Simulation summary

amorphous multicomponent oxide with In, Ga and Zn cations in a mole ratio of 1:1:2, O atom (bonded to 1 In, 1 Ga and 1 Zn; 3.01 Å from the defect) at an O vacancy with one H 3.1 Å away (charge -1; as H on metal; the missing O was bonded to 2 Ga and 1 Zn; the metals nearest to the vacant site are In at 1.8 Å, Zn at 2.1 Å, Ga at 2.7 Å, In at 3.0 Å and Ga at 3.1 Å) by LAK on r²SCAN geometries (remark: such values missed their lab check; a learned potential made the glass; it may ionize in a larger cell; metals trap two of the electrons, and in HSE06 such forms are almost never as stable as charge +1) => ¹⁷O C_Q 3.88 MHz
amorphous multicomponent oxide with In, Ga and Zn cations in a mole ratio of 3:2:1, O atom (bonded to 4 In; 3.04 Å from the defect) at an O vacancy (charge 0; the missing O was bonded to 2 In and 1 Ga; nearest metals In at 1.5 Å, In at 1.8 Å, Ga at 2.2 Å, In at 3.6 Å and Ga at 3.7 Å) by HSE06 on r²SCAN geometries (remark: such values missed their lab check; a learned potential made the glass; the structure isn't a minimum in HSE06; the sign means little, as η is near 1) => ¹⁷O C_Q 2.18 MHz
amorphous Ga-Zn-O with Ga:Zn = 5:1, O atom (of a hydroxyl; neighbours Ga at 1.88 Å (which has 5 O), Ga at 2.07 Å (5 O); H at 0.989 Å; 0.99 Å from the defect) at interstitial H (charge -1; as a hydroxyl; nearest metals Ga at 2.3 Å, Ga at 2.6 Å, Ga at 2.7 Å, Zn at 3.0 Å and Ga at 3.2 Å) by LAK on r²SCAN geometries (remark: such values missed their lab check; a learned potential made the glass; metals trap two of the electrons; includes a lasting rearrangement of the glass; the sign means little, as η is near 1) => ¹⁷O C_Q -4.84 MHz, asymmetry η_Q of the quadrupole coupling tensor 0.87
amorphous In-Ga-O with In:Ga = 1:1, O atom (neighbours Ga at 1.84 Å (which has 4 O), In at 2.08 Å (5 O), In at 2.14 Å (5 O); 3.66 Å from the defect) at an O vacancy (charge +2; the missing O was bonded to 1 In and 2 Ga; nearest metals Ga at 1.7 Å, Ga at 1.8 Å, In at 2.1 Å, Ga at 2.9 Å and Ga at 3.2 Å) by HSE06 on r²SCAN geometries (remark: such values missed their lab check; a learned potential made the glass; includes a lasting rearrangement of the glass) => ¹⁷O C_Q 6.07 MHz, asymmetry η_Q of the quadrupole coupling tensor 0.34
amorphous In-Zn oxide (In:Zn = 5:1), O atom (bonded to 4 In; to 3 In without the defect; 3.18 Å from the defect) at an O vacancy (charge +2; the missing O was bonded to 3 In; nearest metals In at 1.9 Å, In at 2.1 Å, In at 3.0 Å, In at 3.6 Å and In at 3.7 Å) by LAK on r²SCAN geometries (remark: such values missed their lab check; a learned potential made the glass; includes a lasting rearrangement of the glass) => ¹⁷O C_Q 2.39 MHz
amorphous Ga-Zn-O with Ga:Zn = 2:1, O atom (bonded to 2 Ga and 1 Zn; 2.48 Å from the defect) at an O vacancy holding two H (charge +2; as one H on metal and a hydroxyl; the missing O was bonded to 2 Ga and 1 Zn; nearest metals Ga at 1.7 Å, Zn at 2.0 Å, Ga at 2.5 Å, Zn at 2.9 Å and Ga at 3.1 Å) by HSE06 on r²SCAN geometries (remark: such values missed their lab check; a learned potential made the glass; includes a lasting rearrangement of the glass) => ¹⁷O C_Q 5.67 MHz
amorphous In-Zn-O with In:Zn = 1:5, O atom (of a hydroxyl; neighbours Zn at 1.97 Å (which has 4 O), Zn at 2.09 Å (4 O), Zn at 2.22 Å (5 O); H at 0.993 Å; 0.99 Å from the defect) at interstitial H (charge +1; as a hydroxyl; nearest metals Zn at 2.3 Å, Zn at 2.4 Å, Zn at 2.5 Å, Zn at 2.5 Å and Zn at 2.8 Å) by r2SCAN (remark: such values missed their lab check; a learned potential made the glass) => ¹⁷O C_Q -3.90 MHz, asymmetry η_Q of the quadrupole coupling tensor 0.50
amorphous In-Ga-O with In:Ga = 3:1, O atom (bonded to 4 In; 2.66 Å from the defect) at an O vacancy holding one H (charge +1; as H on metal; the missing O was bonded to 4 In; nearest metals In at 1.9 Å, In at 2.3 Å, In at 2.6 Å, In at 2.8 Å and In at 3.3 Å) by r2SCAN (remark: such values missed their lab check; a learned potential made the glass; the sign means little, as η is near 1) => ¹⁷O C_Q 0.95 MHz, asymmetry η_Q of the quadrupole coupling tensor 0.96